Simulation summary

r²SCAN predicts that CsCu6P2 (#139) has a magnetic moment of 0.00 μB/atom.